Calculated properties

* pristine p(2×2)-reconstructed Ge(100) with buckled dimers, surface Ge atom (bonded to 3 Ge, and to I of the adsorbate; 0.5 Å below the adsorbate-free surface's top heavy atom) beside reacted HI (split into I (on Ge) and H (on Ge)), θ = 0.78 nm⁻²: HSE06 ΔSCF on r²SCAN+rVV10 geometries (remark: its lab check passed, but had no case like this; a 3p hole stands in for the 3d one; other products may be lower) Ge 3d5/2 core-level binding energy (CLBE, from the surface's pre-adsorption vacuum level, aligned to one measured peak) 34.16 eV, germanium 3d5/2 core-electron binding energy shift (ΔCEBE) from the same level in the substrate 0.33 eV
* Si0.5Ge0.5(100)-(2×1), with one Cl on each dimer atom, surface Ge atom (bonded to 3 Si, and to C of the adsorbate; 2.0 Å below the adsorbate-free surface's top heavy atom) beside reacted GaMe3 (split into C2H6ClGa (with Cl from the slab, on Cl) and CH3 (on Ge)), coverage 0.82 per nm²: r²SCAN ΔSCF on r²SCAN+rVV10 geometries (remark: its lab check passed, but had no case like this; one random arrangement of the alloy; a 3p hole stands in for the 3d one; other products may be lower) Ge 3d5/2 core-level binding energy (CLBE, from the surface's pre-adsorption vacuum level, aligned to one measured peak) 35.04 eV, germanium 3d5/2 core-electron binding energy shift (ΔCEBE) from the same level in the substrate 0.05 eV, Ge 3d5/2 CLS in the initial-state approximation, relative to the substrate peak -0.16 eV, final-state (screening) contribution to the Ge 3d5/2 binding energy shift from the substrate line 0.21 eV
* pristine platinum (111) substrate, Ge atom (in GeH; bonded to H, and to 3 Pt of the surface) of reacted GeH4 (split into GeH (on Pt) and 3 × H (on Pt)), θ = 0.94 nm⁻²: PBEsol ΔSCF on r²SCAN+rVV10 geometries (remark: its lab check passed, but had no case like this; a 3p hole stands in for the 3d one; other products may be lower) Ge 3d5/2 BE (vs. E_F, one-point calibration to experiment) 29.51 eV